Calculated properties

Task: estimate the the learned potential PET-MAD, at its own relaxed structure and not DFT's result for Li2Ga2F in P-3m1.
Answer: volume V after geometry optimisation with a machine-learned force field 13.33 A^3/atom, MLFF-predicted E_form after MLFF relaxation -1.322 eV/atom and ML-potential decomposition energy (negative if stable, all structures relaxed with the same potential) 130 meV per atom

Q: What does the learned potential PET-MAD, at its own relaxed structure and not DFT's give for SrLa₂Ge₂Br₃ in C2/m?
A: The volume V after geometry optimisation with a machine-learned force field is 31.01 A^3/atom, the MLFF-predicted E_form after MLFF relaxation is -1.681 eV/atom and the ML-potential decomposition energy (negative if stable, all structures relaxed with the same potential) is 58 meV per atom.